DFT results

We ran r2SCAN+rVV10 on AsSeCl (P2$_1$/c) and found that its EFG V$_{zz}$ (Cl) is 20.5 ×10²¹ V/m², its asymmetry parameter η of the Cl EFG tensor is 0.12, its absolute value of the nuclear quadrupole coupling constant of chlorine is 40.4 MHz and its maximum chlorine nuclear quadrupole resonance (NQR) frequency is 20.3 MHz.

When Ra$_2$SrSc$_2$O$_6$ (I4/mmm) is calculated with DFT-r2SCAN, the EFG V$_{zz}$ (Sc) is 5.64 ×10²¹ V/m², the asymmetry parameter η of the Sc EFG tensor is 0.00, the absolute value of the nuclear quadrupole coupling constant of scandium is 30.0 MHz and the maximum scandium nuclear quadrupole resonance (NQR) frequency is 6.43 MHz.